DFT results

formula & space group & functional & result & lab value \\
\hline
Na$_2$ZnSnS$_4$ & Pc & HSE & computed least direct gap 3.24 eV & Na2ZnSnS4 (tetragonal, I-4): band gap = 3.1 eV \\
CdGaPS & R3m & r2SCANh & electronic permittivity 7.08; lowest optical vibration at Γ 60 cm⁻¹; highest vibration at Γ, with the longitudinal shift 378 cm⁻¹ & - \\
NaNbS$_2$ & P6$_3$/mmc & G0W0 from r2SCAN & complexity factor of the electrons by G0W0 6.3; electron mass by G0W0, in the lightest direction 0.45 mₑ; electron mass by G0W0, in the heaviest direction 0.80 mₑ; assured complexity factor of the electrons by G0W0 6.3; assured density-of-states mass of the electrons by G0W0 2.15 mₑ & - \\
CsCuGeSe$_3$ & P222$_1$ & HSE & volume 27.2 Å³/atom & - \\